crystal; space group; theory; lowest optical phonon at the zone centre (negative if imaginary) [cm⁻¹]
ordered InP0.5Sb0.5; #160; MACE-MPA-0 (machine-learned potential); 42.99
CoCuSn2; P-3m1; PBEsol; 136.9
InCuSSe; #156; PET-MAD-S 1.6 (machine-learned potential); 37.19
PtNiGeSi; Pmc21; MACE-MPA-0 (machine-learned potential); 76.12
CuCoTi2; #11; EAM (force field); 97.51
BaLi4N2; #141; PBE; 55.77
VGaC2; #186; PET-MAD-S 1.6 (machine-learned potential); 85.20
Pt2GeSi; P21/m; PET-OMAD-S (machine-learned potential); 32.16